{"compound": "Mn-Fe-Pd compound MnFePd₆", "space_group": "Fm3̄m, cubic", "method": "LDA", "density of states within about 0.2 eV of the Fermi level [states/eV per atom]": 0.872, "largest spin moment on one atom [μB]": 3.610}
{"compound": "ruthenium cobalt silicide RuCo₂Si₆", "space_group": "P3̄m1, trigonal", "system": "-3% [0001] uniaxial strain", "method": "PBEsol", "density of states within about 0.2 eV of the Fermi level [states/eV per atom]": 0.388, "energy relative to the unstrained cell [meV/atom]": 7.492, "uniaxial stress, positive in tension [GPa]": -6.222}
{"compound": "Nd-Au-Sn compound NdAuSn", "space_group": "P6₃mc, hexagonal", "method": "r²SCAN+D3(BJ)", "density of states within about 0.2 eV of the Fermi level [states/eV per atom]": 1.600, "spin polarisation near the Fermi level [%]": 82.00, "largest spin moment on one atom [μB]": 2.997}
{"compound": "tin zinc telluride Sn₄ZnTe₅", "space_group": "I4/mmm, tetragonal", "method": "r2SCAN", "density of states within about 0.2 eV of the Fermi level [states/eV per atom]": 0.075}
{"compound": "ordered Hf₀.₅Zr₀.₅N", "space_group": "P6̄m2, hexagonal", "method": "PBEsol", "density of states within about 0.2 eV of the Fermi level [states/eV per atom]": 0.273}
{"compound": "tantalum phosphide TaP", "space_group": "P6₃/mmc, hexagonal", "system": "external pressure of 7.5 GPa", "method": "PBEsol", "density of states within about 0.2 eV of the Fermi level [states/eV per atom]": 0.319, "mean Fermi velocity [10⁵ m/s]": 3.969}
{"compound": "Cu-Co compound Cu₅Co₃", "space_group": "P6̄m2, hexagonal", "method": "PBEsol", "density of states within about 0.2 eV of the Fermi level [states/eV per atom]": 1.216, "spin polarisation near the Fermi level [%]": -74.59, "largest spin moment on one atom [μB]": 1.591}
{"compound": "Mn-Fe-Pt-Ni compound MnFePtNi", "space_group": "Cmmm, orthorhombic", "method": "r2SCAN", "density of states within about 0.2 eV of the Fermi level [states/eV per atom]": 0.484, "spin polarisation near the Fermi level [%]": -13.01, "largest spin moment on one atom [μB]": 3.476}
{"compound": "vanadium selenide VSe₂", "system": "sheet, strained +1.5% along both in-plane axes", "method": "PBEsol", "remark": "not the ground state; doubtful", "density of states within about 0.2 eV of the Fermi level [states/eV per atom]": 0.602}
{"compound": "bismuth selenide BiSe", "space_group": "P6₃mc, hexagonal", "method": "PBE+D3(BJ)", "density of states within about 0.2 eV of the Fermi level [states/eV per atom]": 0.688, "energy relative to the P-3m1 structure [meV/atom]": 322.0}
{"compound": "Ta-Nb-W-Ru compound TaNb₂WRu₂", "space_group": "P4mm, tetragonal", "system": "(110) biaxial strain, ε = +1.5%", "method": "PBEsol", "density of states within about 0.2 eV of the Fermi level [states/eV per atom]": 0.858, "energy relative to the unstrained cell [meV/atom]": 7.460, "mean in-plane stress, positive in tension [GPa]": 5.137}
{"compound": "Pd-Au-Sn compound PdAuSn₈", "space_group": "C222, orthorhombic", "system": "+0.8% [010] uniaxial strain", "method": "PBEsol", "remark": "doubtful", "density of states within about 0.2 eV of the Fermi level [states/eV per atom]": 0.430, "energy relative to the unstrained cell [meV/atom]": 0.178}